Computed values

With GGA-PBEsol, we obtain for Rb$_2$AuCuSe$_2$ in C2/m (-2% uniaxial strain along [001]) a softest optical mode frequency at q = 0 (negative if unstable) of 25.62 cm-1, a mean clamped-ion dielectric constant of 5.263 and a polarization-averaged long-wavelength refractive index of 2.294.
Calculations on BaRhSbO6 in P312 with r2SCAN meta-GGA (remark: doubtful: the gap is so narrow that the bands may be inverted) yield an average electron effective mass of 2.73 m_e.
Calculations on LiMgGaO3 in Imm2 with GGA-PBEsol yield a B$_0$ of 148 GPa.
Calculations on cubic CaFeO$_3$ with HSE06 hybrid DFT yield a softest optical mode frequency at q = 0 (negative if unstable) of 107.0 cm-1.
With GGA-PBEsol, we obtain for LuO$_3$ in Cmcm (-1% biaxial strain in the (001) plane) a volume of 10.9 A^3/atom.
Calculations on Mo$_2$VC$_2$ in R$\bar{3}$m with PET-OMat-S (machine-learned potential) yield a formation energy of -0.27 eV/atom.
Calculations on SrPbAs in Cmcm with PET-OMat-S (machine-learned potential) (remark: without LO-TO splitting) yield a highest-frequency Γ mode without LO–TO splitting of 153 cm-1.
Calculations on HfTaIn$_4$ in P4/mmm (+1% biaxial strain in the (001) plane) with r2SCAN-L yield a volume of 22.9 A^3/atom.